| Crystal | Space group | System | Theory | Remark | Ionization potential (IP) [eV] |
|---|---|---|---|---|---|
| tetragonal Bi2 Sn1 Zn1 | I-42d | (110)-oriented surface, thickness t = 9.1 Å | HSE | - | 4.41 |
| monoclinic Ag2 Hg1 Se3 Si1 Te1 | Cm | (010)-oriented surface, thickness t = 16.7 Å | LDA | - | 5.76 |
| beta-RbCrCl3 | - | (110)-oriented surface, thickness t = 12.0 Å | LDA | not the ground state | 3.72 |
| orthorhombic Be1 Te2 Zn1 | Pna21 | (010)-oriented surface, thickness t = 4.1 Å | rSCAN | - | 6.06 |
| monoclinic Si (elemental silicon) | P21/m | (010)-oriented surface, H-capped slab of thickness 9.6 Å | HLE16 | - | 6.27 |
| trigonal Cd1 Hg1 Mg2 Se4 | P3m1 | (11-20)-oriented surface, thickness t = 10.7 Å | GGA-PBEsol | - | 5.67 |
| ScIrO4 | P21/c | (001) surface, 3.5 Å film | HSE | - | 7.05 |
| tetragonal Cu1 O1 S1 Sc1 | P4/nmm | (101)-oriented surface, thickness t = 6.6 Å | HSE | - | 4.91 |
| tetragonal zircon bismuth orthovanadate | - | (100)-oriented surface, thickness t = 7.3 Å | rev-vdW-DF2 | - | 7.61 |
| monoclinic Cl2 H3 Rb5 | C2/m | (010)-oriented surface, thickness t = 4.3 Å | r²SCAN | doubtful: the cells may differ in a second way, such as a distortion that only some of them made, so their differences needn't come from the stated change | 3.90 |
| rhombohedral Al1 Si1 Te1 | R-3m | sheet, 2-layer slab | EV93 | - | 4.38 |
| Ca1 Cl4 Mn1 | - | sheet | GGA-PBEsol | - | 6.29 |
| As2 Se1 Te2 | - | neutral antisite Te on the Se sublattice (Te_Se) in a sheet, 60 atoms per supercell | LDA | - | 5.01 |
| HfSeTe | C2/m | sheet, 3 layers | r²SCAN | - | 5.04 |
| tetragonal Ba1 O6 Sc2 Sr2 | I4/mmm | (101)-oriented surface, thickness t = 12.0 Å | GGA-PBEsol | - | 4.45 |
| monoclinic Ga1 In1 Se3 | Cc | (010)-oriented surface, thickness t = 6.0 Å | GGA-PBEsol | - | 5.77 |